With r2SCAN, we obtain for CaHfPt [P4/nmm] a real part of the dielectric constant at a wavelength of 633 nm of 4.1 and an absorptive part ε$_{2}$ of the complex permittivity for 633 nm light of 19.
With r2SCAN, we obtain for HfZrBi [I4mm] an interband part of Im ε(ω) at a photon energy of 3 eV of 21 and an interband part of Im ε(ω) at a photon energy of 5 eV of 12.
With r2SCAN, we obtain for Au$_{2}$InSb [Amm2] an Au-5d N(E$_{F}$) per eV per Au atom of 0.095, an In-5s N(E$_{F}$) per eV per In atom of 0.14, an In-5p N(E$_{F}$) per eV per In atom of 0.30, a Sb-5s N(E$_{F}$) per eV per Sb atom of 0.057 and a Sb-5p N(E$_{F}$) per eV per Sb atom of 0.54.
Calculations on Sc$_{2}$MnSi [Amm2] with r2SCAN yield a ρλ figure of merit along the worst transport axis of 51.5 ×10⁻¹⁶ Ω m² and a charge-current spin polarization P$_{j}$ of 29 %.
With r2SCAN+rVV10 shifted to the HSE06 gap, we obtain for C7H4CuN4O3 [P-1] a refractive index n (λ → ∞) of 1.82, a high-frequency dielectric constant ε$_{∞}$ of 3.32, a refractive index n (λ = 589 nm) of 1.88, a Δn(λ → ∞) of 0.486, a birefringence at a wavelength of 589 nm of 0.553 and a photon energy at which the direct absorption coefficient reaches 1 μm⁻¹ of 2.55 eV.
Calculations on C8H20N4P2S2 [P21/c] with r2SCAN+rVV10 yield an E above hull of 147 meV per atom, a cohesive energy E$_{c}$ of 4.07 eV per atom and a density of 1.37 g cm⁻³.
Calculations on Tl$_{3}$Bi$_{2}$ScS$_{6}$ [C2/m] with r2SCAN+rVV10 yield an electron band mass of 0.30 m_0.
Calculations on TlNi$_{2}$S$_{3}$ [R$\bar{3}$m] with r2SCAN yield an enthalpy of formation of -0.49 eV per atom.
With r2SCAN, we obtain for Ca2LuTaO6 [P21/c] an EFG V$_{zz}$ (Ca) of -2.57 ×10²¹ V/m², an EFG asymmetry parameter η at the Ca site of 0.44, a magnitude of the Ca quadrupole coupling constant of 2.53 MHz, a highest zero-field quadrupole resonance frequency of the Ca nuclei of 0.532 MHz, an EFG V$_{zz}$ (Lu) of 5.60 ×10²¹ V/m² and an EFG asymmetry parameter η at the Lu site of 0.69.
With r2SCAN, we obtain for NiPtZn$_{2}$ [P4/mmm] a mean Bader effective charge Q$_{B}$ of Ni of -0.03 e, a mean Bader effective charge Q$_{B}$ of Pt of -0.92 e and a mean Bader effective charge Q$_{B}$ of Zn of 0.47 e.
With r2SCAN, we obtain for Ba$_{2}$CaLa [P4mm] a shear modulus G of 8.4 GPa, a Young's modulus of elasticity of 20.2 GPa, a Poisson's ratio ν of 0.21, a density of 3.56 g cm⁻³, a bulk modulus of 11.5 GPa and an elastic anisotropy (universal index) of 0.64.
With r2SCAN, we obtain for La3RhIn3Ge2 [P-62m] a La 5d electron count per atom (filled states) of 2.2, a barycentre of the filled part of the La 5d band referenced to the Fermi energy of -2.37 eV, a La 4f electron count per atom (filled states) of 0.2, a barycentre of the filled part of the La 4f band referenced to the Fermi energy of -1.82 eV, a Rh 4d electron count per atom (filled states) of 8.3 and a barycentre of the filled part of the Rh 4d band referenced to the Fermi energy of -2.46 eV.
With r2SCAN, we obtain for Rh$_{4}$Cu$_{3}$Sb [I4/mmm] an EFG V$_{zz}$ (Rh) of -1.87 ×10²¹ V/m², an EFG asymmetry parameter η at the Rh site of 0.70, an EFG V$_{zz}$ (Sb) of 1.89 ×10²¹ V/m², an EFG asymmetry parameter η at the Sb site of 0.00, a magnitude of the Sb quadrupole coupling constant of 24.9 MHz and a highest zero-field quadrupole resonance frequency of the Sb nuclei of 7.46 MHz.
With r2SCAN, we obtain for ordered LaPd$_{2}$Sb$_{1.5}$As$_{0.5}$ [P$\bar{4}$m2] a real part of the dielectric constant at a wavelength of 633 nm of 2.5 and an absorptive part ε$_{2}$ of the complex permittivity for 633 nm light of 15.
Calculations on NiSbF [Pmn2$_{1}$] with r2SCAN yield a stiffness coefficient c$_{44}$ of 42.9 GPa, a stiffness coefficient c$_{55}$ of 31.8 GPa and a stiffness coefficient c$_{66}$ of 17.1 GPa.
With r2SCAN, we obtain for Ag$_{6}$TaF$_{12}$ [R$\bar{3}$] a ρλ figure of merit along the worst transport axis of 444 ×10⁻¹⁶ Ω m² and a charge-current spin polarization P$_{j}$ of -97 %.
Calculations on C$_{25}$H$_{25}$BrO$_{5}$ [P1] with r2SCAN+rVV10 yield an E above hull of 193 meV per atom, a cohesive energy E$_{c}$ of 4.96 eV per atom and a density of 1.47 g cm⁻³.
Calculations on Hf5Ru4Cu [P4/mmm] with r2SCAN yield a Bader volume averaged over Hf sites of 13.3 Å^3, a Bader volume averaged over Ru sites of 21.1 Å^3 and a Bader volume averaged over Cu sites of 17.9 Å^3.
With r2SCAN+rVV10, we obtain for iodine trichloride [P$\bar{1}$] an electron effective mass m$_{n}$* (density of states) of 1.8 m_0, a N$_{c}$ at 300 K of 6.2e+19 cm⁻³, an energy difference between the first and second conduction bands of 0.21 eV, a hole effective mass of 2.1 m_0, a m$_{h}$* (DOS) of 2.4 m_0 and an effective valence band density of states (300 K) of 9.3e+19 cm⁻³.
With r2SCAN, we obtain for Ni$_{2}$Al$_{2}$Si [P$\bar{3}$m1] (remark: metallic, and in good metals electrons carry most of the heat) a Pugh's ductility index (B/G) of 1.57, a longitudinal acoustic velocity of 7.68 km/s, a shear wave velocity of 4.51 km/s, a mean sound velocity v$_{m}$ of 4.99 km/s, a Debye characteristic temperature of 634 K and a minimum phonon thermal conductivity of 1.7 W m⁻¹ K⁻¹.
Calculations on CrNi$_{4}$Rh [P$\bar{1}$] with r2SCAN yield an enthalpy of formation of 0.05 eV per atom.
Calculations on Zr$_{2}$Cu [C2/m] with r2SCAN yield a Zr 4d electron count per atom (filled states) of 3.1, a barycentre of the filled part of the Zr 4d band referenced to the Fermi energy of -1.57 eV, a Cu 3d electron count per atom (filled states) of 9.6 and a barycentre of the filled part of the Cu 3d band referenced to the Fermi energy of -3.69 eV.
With r2SCAN, we obtain for Pr$_{4}$Mn$_{2}$As$_{5}$ [P$\bar{3}$m1] a Pr 5d electron count per atom (filled states) of 2.1, a Mn 3d electron count per atom (filled states) of 5.5, a barycentre of the filled part of the Mn 3d band referenced to the Fermi energy of -3.87 eV, an As 4s electron count per atom (filled states) of 1.6, a barycentre of the filled part of the As 4s band referenced to the Fermi energy of -10.92 eV and an As 4p electron count per atom (filled states) of 4.0.
With r2SCAN+rVV10, we obtain for K$_{6}$MgS$_{4}$ [P6$_{3}$mc] an electron band mass of 0.48 m_0.